Calculated properties

With r²SCAN on r²SCAN+rVV10 geometries, we obtain for a free-standing (101) slab of tetragonal (P42/nmc) HfO2 with 6 cation layers (hkl for a 3.6 × 3.6 × 5.2 Å cell, adsorbate-free, 2 Hf → Gd substitution + 1 O vacancy per 45 Å² cell, Gd in cation layer 1 from the surface) (remark: the same calculation in r2SCAN+rVV10 missed its lab check; the doped film is only metastable; the doped film is only metastable with the dopants in the middle) a segregation energy from the film's middle (negative if favorable) of -0.751 eV per Gd.